DFT results

When an antimony dopant on a tellurium site (Sb_Te) in orthorhombic LiVO5Te (space group P2_12_12_1) (Δμ at the growth limit of lowest defect ΔH_f) is calculated with r2SCAN with HSE06 band edges, the E_form at the VBM (q = +1) is -0.32 eV and the E_form at the VBM (q = -1) is 3.14 eV.